At the HSE03 level, AuRh3 (P-6m2) shows a density of states within about 0.2 eV of the Fermi level of 1.327 states/eV per atom and a mean Fermi velocity of 3.491 10⁵ m/s.

According to DFT (PBEsol), Pt3Ag2Cu (P-3m1) (-1% axial strain in the [11-20] direction) has a density of states within about 0.2 eV of the Fermi level of 0.412 states/eV per atom, an energy relative to the unstrained cell of 1.260 meV/atom and a uniaxial stress, positive in tension of -2.797 GPa.

At the r2SCAN+rVV10 level, Hf2CrRh (P4/mmm) shows a density of states within about 0.2 eV of the Fermi level of 0.540 states/eV per atom, a mean Fermi velocity of 3.807 10⁵ m/s, a spin polarisation near the Fermi level of -49.60 % and a largest spin moment on one atom of 1.754 μB.

According to rSCAN, PtCu2Al4 (Cmmm) has a density of states within about 0.2 eV of the Fermi level of 0.178 states/eV per atom.

According to hybrid DFT (HSE06), Ti (titanium) (P6/mmm) (-1.5% axial strain in the [0001] direction) has a density of states within about 0.2 eV of the Fermi level of 0.374 states/eV per atom, a mean Fermi velocity of 2.133 10⁵ m/s, an energy relative to the unstrained cell of 3.457 meV/atom and a uniaxial stress, positive in tension of -4.735 GPa.

According to MS2, AgGe2SiP4 (Fmm2) has a density of states within about 0.2 eV of the Fermi level of 0.153 states/eV per atom.

According to AM05, VAl (Cm) has a density of states within about 0.2 eV of the Fermi level of 0.762 states/eV per atom.

At the hybrid DFT (HSE06) level, Ta5Hg (P4/mmm) (on the lattice of Zr5Hg) shows a density of states within about 0.2 eV of the Fermi level of 0.768 states/eV per atom.

According to WC, W2Nb (Cmmm) has a density of states within about 0.2 eV of the Fermi level of 0.446 states/eV per atom.

At the SCAN+rVV10 level, PbSTe (P63mc) (remark: doubtful) shows a density of states within about 0.2 eV of the Fermi level of 0.720 states/eV per atom.

According to BEEF-vdW, WGe2 (tungsten digermanide) (I4/mmm) (-0.75% axial strain in the [100] direction) has a density of states within about 0.2 eV of the Fermi level of 0.308 states/eV per atom, a mean Fermi velocity of 4.513 10⁵ m/s, an energy relative to the unstrained cell of 0.759 meV/atom and a uniaxial stress, positive in tension of -1.969 GPa.

According to hybrid DFT (HSE06), HfGe (Cmcm) has a density of states within about 0.2 eV of the Fermi level of 0.285 states/eV per atom.

At the hybrid DFT (HSE06) level, ScAu2Ga (Fm-3m) shows a density of states within about 0.2 eV of the Fermi level of 0.341 states/eV per atom and a mean Fermi velocity of 9.175 10⁵ m/s.

According to DFT-LDA, Nb3Sc2Zn (P4/mmm) (lattice fixed to that of Zr3Sc2Zn) has a density of states within about 0.2 eV of the Fermi level of 1.152 states/eV per atom.

At the hybrid DFT (HSE06) level, Ta2Nb7 (C2/m) (biaxial ε∥ = +1%, (100) plane) shows a density of states within about 0.2 eV of the Fermi level of 1.147 states/eV per atom, an energy relative to the unstrained cell of 2.009 meV/atom and a mean in-plane stress, positive in tension of 1.059 GPa.

At the HSE12 level, CaGa3Al4 (P4/mmm) shows a density of states within about 0.2 eV of the Fermi level of 0.228 states/eV per atom.

According to TM, Mo3S2Se2Te2 (P3m1) has a density of states within about 0.2 eV of the Fermi level of 0.400 states/eV per atom.

At the DFT (PBEsol) level, TaCu3 (Fm-3m) shows a density of states within about 0.2 eV of the Fermi level of 0.358 states/eV per atom, a mean Fermi velocity of 4.591 10⁵ m/s, a shear modulus (Hill average) of 51.94 GPa, a Young's modulus (Hill average) of 143.1 GPa and a Poisson's ratio (Hill average) of 0.378.

At the DFT (r2SCAN) level, V2Sn (I4/mmm) (biaxial ε∥ = +1%, (100) plane) shows a density of states within about 0.2 eV of the Fermi level of 0.631 states/eV per atom, a mean Fermi velocity of 3.386 10⁵ m/s, an energy relative to the unstrained cell of 2.175 meV/atom and a mean in-plane stress, positive in tension of 2.265 GPa.

According to MS2, BAl3P3Sb (P3m1) has a density of states within about 0.2 eV of the Fermi level of 0.129 states/eV per atom.

At the r2SCAN+SOC level, ZrNbTa2Ge2 (P4mm) shows a density of states within about 0.2 eV of the Fermi level of 0.408 states/eV per atom.

According to rMS-RPBEl, NiAuSn2 (P-3m1) has a density of states within about 0.2 eV of the Fermi level of 0.437 states/eV per atom and a mean Fermi velocity of 7.572 10⁵ m/s.

According to DFT (PBEsol), Hf4AlC2As (P-6m2) has a density of states within about 0.2 eV of the Fermi level of 0.436 states/eV per atom, a shear modulus (Hill average) of 100.2 GPa, a Young's modulus (Hill average) of 247.4 GPa, an elastic constant C11 of 269.1 GPa, an elastic constant C12 of 86.86 GPa and an elastic constant C13 of 103.9 GPa.

According to SG4, TaTiSi2C4 (P3m1) has a density of states within about 0.2 eV of the Fermi level of 0.290 states/eV per atom.